{"formula": "oxygen vacancy near the a-SiO2/a-InGaZnO4 interface (model 2)", "case": "1.8 Å into the amorphous SiO2 from interface 1, total charge 0, reaction: Si-Si + HCl → Si-Cl + H-Si", "xc": "HISS", "remark": "one path at one site in one model; may include a change elsewhere in the stack; not checked against measurements", "ΔEIS vs. neutral site + HCl(g) [eV]": 1.01, "energy at the top of the minimum-energy path relative to the unreacted neutral site and isolated HCl [eV]": 1.47, "EFS − E(site⁰) − E(HCl, gas) [eV]": -2.55}
{"formula": "regular near-interface Si-Si bond in a nitrided-SiO2/Si(001) stack", "case": "1.2 Å into the Si from interface 1, total charge 0, reaction: Si-Si + HCl → Si-Cl + H-Si", "xc": "HISS", "remark": "one path at one site in one model; not checked against measurements", "ΔEIS vs. neutral site + HCl(g) [eV]": 0.01, "EFS − E(site⁰) − E(HCl, gas) [eV]": -0.02}